Lu27In7ZrN35 (R3) was studied in r2SCAN, where its ΔH_f equals -1.62 eV atom⁻¹.

Hf2MnAl3 (R-3m) was studied in r2SCAN, where its ΔH_f equals -0.48 eV atom⁻¹.

Within HSE06, Ag2WSe4 (I-42m) is found to have a theoretical lowest direct bandgap of 2.01 eV and a theoretical E_gap with SO coupling of 1.65 eV.

Ho3Cu3AlSi2 (P-62m) was studied in r2SCAN, where its bulk modulus equals 97 GPa.

Ag5CuV2O8 (P1) was studied in HSE06, where its theoretical E_gap with SO coupling equals 1.71 eV.

BaTaSbO6 (P312) was studied in r2SCAN, where its elastic shear modulus equals 40 GPa and its Young's modulus equals 105 GPa.

Within HSE06, ilmenite-type CuVO3 (R-3) is found to have a theoretical band-gap energy of 1.45 eV.

Within HSE06, Hf2GeSeS4 (P3m1) is found to have a ΔH_f of -1.36 eV atom⁻¹.

Within r2SCAN, Mg4Ni3O8(110) (I4/mmm) (remark: may be polar) is found to have a specific surface energy of 1.19 J/m2.

MgPt2Sn3(111) (Pn-3m) was studied in r2SCAN, where its specific surface energy equals 0.83 J/m2.

In2AlN3 (Cmc21) was studied in HSE06, where its theoretical band-gap energy equals 2.06 eV.

ScCrV2O6 (R3) was studied in HSE06, where its ΔH_f equals -2.88 eV atom⁻¹.

CsSn2Nb3O10 (Pmc21) was studied in HSE06, where its theoretical lowest direct bandgap equals 3.03 eV and its theoretical E_gap with SO coupling equals 2.16 eV.

The (100) surface of LiAl5Sb4Te2 (C2) was studied in r²SCAN+rVV10, where its specific surface energy equals 0.54 J/m2.

LaMg2Zn4(101) (I4/mmm) was studied in the study of adsorption in HSE06 (starting from r²SCAN's structures), where its HSE06 adsorption energy of OH equals -1.55 eV, its chlorine adsorption energy calculated with the HSE06 hybrid functional equals -2.18 eV and its HSE06 adsorption energy of Cl relative to that of OH equals -0.64 eV.

Rh3In3Bi4 (Im-3m) was studied in r²SCAN+rVV10, where its bulk modulus equals 98 GPa.

Within r2SCAN, TlTaNb12O33 (Pmmm) is found to have a net spin moment of 0.00 μB per atom.

Within r2SCAN, Hf4GaC2(130) (Cmcm) is found to have a vacuum work function of 3.93 eV.

Within r2SCAN, Mg2ZnO3(130) (Immm) is found to have an IP of 5.03 eV.

Mo5N3 (P63/mmc) was studied in r2SCAN, where its net spin moment equals 0.00 μB per atom.

AcSCl (F-43m) was studied in HSE06, where its theoretical lowest direct bandgap equals 4.81 eV and its theoretical E_gap with SO coupling equals 4.67 eV.

CaMg9Si10As20 (C2) was studied in r2SCAN, where its ρ_calc equals 3.57 g/cm³, its energy above the lowest-energy combination of other phases equals 26 meV atom⁻¹ and its E_coh equals 3.47 eV atom⁻¹.

Within a hydrogen-like model (on r²SCAN's band mass), Br on S's site in zinc-blende CdS (F-43m) (remark: a hydrogen-like estimate) is found to have a HSE06 ionization energy of the deepest defect level, measured from the nearer band edge of 0.03 eV and a HSE06 bromine donor ionization energy of 0.03 eV.

Within r2SCAN, the (103) surface of Mo3Pd2 (I4/mmm) is found to have a vacuum work function of 4.07 eV.